Calculated properties

Crystal	Case	Method	Remark	Infrared intensity (per cell, field normal to the surface) [km/mol]
hydroxylated (101) face of α-cristobalite SiO2 with 4.9 OH nm⁻² present as single silanols	band of the O-H stretch of weakly hydrogen-bonded OH bonded to Hf and Si (one mode per cell) at the reacting site after the step O-Hf(OMe)3* + H2S → O-Hf(OMe)2(SH)* + MeOH (earlier: Hf(OMe)4 monomer binds at O-H and loses OMe as MeOH), lateral cell size 1.6 nm²	rev-vdW-DF2	not checked against measurements; the product may have lower forms	15